Simulation summary

SnNi₅ (C2/m, No. 12) was studied in r²SCAN, where its bulk elastic modulus equals 188 GPa. Tm2Ir3Ga9 (Cmcm) was studied in r²SCAN (remark: 4f levels left out), where its calculated band gap equals 0.0 eV. SnScO₂ (R3̄m, No. 166) was studied in PBEsol, where its electron-phonon resistivity at 300 K equals 12 uOhm cm. Within Eliashberg theory (on r2SCAN's linear response, with PBEsol's spin-orbit correction), Sn₅AuAs₄ (I4/mmm, No. 139) is found to have a r2SCAN superconducting coherence length in the clean limit, including any spin-orbit correction of 146 nm, a λ × mean-squared phonon energy from r2SCAN (SOC correction included, if any) of 133 meV² and a logarithmic average phonon frequency ω_log in r2SCAN, including any spin-orbit correction of 11.3 meV. Y3PtO (Cmcm) was studied in r²SCAN, where its formation enthalpy equals -1.8 eV atom⁻¹. Sb₃Te₂ (R3̄m, No. 166) was studied in r2SCAN+rVV10, at 300 K with vibrations, where its r2SCAN volume at 300 K including vibrational effects equals 31.72 Å3/atom. magnesite (MgCO₃) (R3̄c, No. 167) was studied in HSE06, where its magnetic moment per atom equals 0.0 μB per atom. NbN (Fm-3m) was studied in r²SCAN, where its formation enthalpy equals -1.1 eV atom⁻¹. When NbN (phase not stated) is measured, the formation enthalpy is -59 kcal/mol (298 K). CuTa₂ (I4/mmm, No. 139) was studied in r²SCAN, where its magnetic moment per atom equals 0.0 μB per atom. Within r²SCAN, Bi₂SiO₅ (Cmc2₁, No. 36) (remark: without LO-TO splitting) is found to have a highest-frequency Γ mode without LO–TO splitting of 1032 cm⁻¹. D023 MnPd3 (I4/mmm) was studied in r²SCAN, where its magnetic moment per atom equals 0.0 μB per atom. Within anisotropic Eliashberg theory in r2SCAN, Pd₅YAs (P4/mmm, No. 123) is found to have a superconducting transition temperature from anisotropic Eliashberg theory in r2SCAN, including any correction for spin-orbit coupling of 0.0 K. Within spin-polarised G0W0@HSE06 (with r2SCAN+U's spin-orbit coupling added), inverse spinel Ga₂FeO₄ (Imma, No. 74) (start: HSE06) is found to have a G0W0(HSE06) quasiparticle gap including SOC of 1.80 eV, a CBM spin splitting (G0W0+SOC, HSE06 starting point) of 0.00 eV and a HSE06+G0W0+SOC energy of the lowest empty d level relative to the conduction band minimum of 2.94 eV. six-layer hexagonal RuBaO₃ was studied in r2SCAN+DMFT at 600 K, where its sensitivity of the electrical resistivity to a factor-of-ten decrease in the assumed scattering rate equals 21 % and its electronic contribution to the thermal conductivity of the paramagnetic phase at 600 K (DMFT) equals 4.3 W/mK. SnGa₃Sr₂ (P6/mmm, No. 191) was studied in r²SCAN, where its modulus of elasticity in shear equals 38 GPa and its Young modulus equals 90 GPa. Within HSE06, ZnLaCsTe₃ (Cmcm, No. 63) is found to have a calculated smallest valence-to-conduction band separation at the same k-point of 2.32 eV. Measurements on it find a band gap of 2.12 eV (orthorhombic, approximate). Within Boltzmann equation in PBEsol, InMgAgTe₃ (Cm, No. 8) (temperature: 300) is found to have a directionally averaged lattice thermal conductivity κ_l at 300 K from the phonon BTE with PBEsol force constants of 2.05 W/mK, a smallest eigenvalue of κ_lat (PBEsol, phonon BTE, T = 300 K) of 1.80 W/mK, a ratio of highest to lowest directional lattice thermal conductivity at 300 K from the Boltzmann transport equation with PBEsol of 1.31, a PBEsol-BTE average phonon linewidth normalized by frequency at 300 K of 2.68 % and a ratio of off-diagonal to total phonon thermal conductivity at 300 K in a PBEsol BTE calculation of 2.49 %. Within r²SCAN, the (112̄0) Sr₆CaSnB₆O₁₈ surface (R3̄, No. 148) is found to have an ionisation energy of 4.0 eV. Within G0W0@r2SCAN, InScCs₂F₆ (Fm3̄m, No. 225) is found to have a calculated direct–fundamental quasiparticle gap difference (G₀W₀, electron–hole interaction neglected) of 0.29 eV. Within r2SCAN+rVV10, Au₃K₂RbP₂ (R3̄m, No. 166) is found to have a formation enthalpy of -0.6 eV atom⁻¹. Sn₂Tl₂S₅ (C2/c, No. 15) was studied in a photodiode's simulation (drift-diffusion, with HSE06's gap and AMSET on r2SCAN's bands), where its photodiode 3 dB bandwidth equals 0.69 GHz, its bandwidth-efficiency product equals 0.69 GHz, its saturation photocurrent per unit area equals 78.5 A/cm² and its quantum efficiency at a wavelength of 355 nm equals 100 %. Within r²SCAN, Cu₂ZrSi₂ (I4/mmm, No. 139) is found to have a frequency of the lowest Γ-point optical mode of 149 cm⁻¹ and an ω_max(Γ) without LO-TO splitting of 526 cm⁻¹. Within r²SCAN, MgZr3N (Pm-3m) is found to have a modulus of elasticity in shear of 70 GPa and a Young modulus of 179 GPa. Within AMSET without the carriers' screening of phonons (r2SCAN's bands fitted to HSE06's, with spin-orbit coupling), Rb₂TeS (Pnma, No. 62) is found to have a p-type carrier mobility at 600 K computed with AMSET of 0.0 cm2/V·s, a (S²σ)_max for hole doping (AMSET, T = 600 K) of 0.5 μW/(cm K²), a S (AMSET, p = 10¹⁹ cm⁻³, T = 600 K) of 511 μV K⁻¹, a dimensionless figure of merit at 600 K, optimized over hole concentration, for an assumed phonon thermal conductivity of 0.03, a hole drift mobility along the second-best axis at T = 600 K from AMSET of 0.0 cm2/V·s and an inverse hole lifetime due to polar phonons in the impurity-free crystal at 600 K of 1345.8 per ps. chalcopyrite InCuSe₂ (I4̄2d, No. 122) was studied in r²SCAN, where its bulk elastic modulus equals 61 GPa. When InCuSe2 (I-42d) is measured, the bulk modulus is 48 GPa (chalcopyrite). Within r²SCAN, Bi₈Cu₃La₄ (P4̄m2, No. 115) is found to have a modulus of elasticity in shear of 27 GPa and a Young modulus of 71 GPa. calcite-type GaBO₃ was studied in Boltzmann equation in r2SCAN, where its off-diagonal fraction κ_OD/κ_L at 300 K (BTE, r2SCAN) equals 2.10 %, its κ_L anisotropy (max/min) at 300 K from the r²SCAN phonon BTE equals 1.04, its lattice thermal conductivity along the least conductive direction at 300 K (BTE, r2SCAN) equals 16.91 W/mK, its mean ratio of phonon line width to phonon frequency at 300 K (DFT-BTE, r2SCAN) equals 1.09 % and its orientationally averaged κ_lat at 300 K from r2SCAN equals 17.11 W/mK. Within anisotropic Eliashberg theory in r2SCAN, Al₃Zn₃Ti₂ (Pmmm, No. 47) is found to have a superconducting transition temperature from anisotropic Eliashberg theory in r2SCAN, including any correction for spin-orbit coupling of 0.0 K. Within r²SCAN, PtNi₂B (Cmcm, No. 63) is found to have a modulus of elasticity in shear of 67 GPa and a Young modulus of 184 GPa. Within r²SCAN, the (221) RhFeMn₆ surface (P4/mmm, No. 123) is found to have a surface energy σ of 2.1 J/m². Within r²SCAN, Cd₃Ag (P6̄m2, No. 187) is found to have a formation enthalpy of 0.0 eV atom⁻¹. In the lab, Cd3Ag (P63/mmc) shows a formation enthalpy of -20 kJ/mol (298 K). TiNi4Zn3 (Pmma) was studied in r²SCAN, where its atomic volume equals 12 Å3/atom.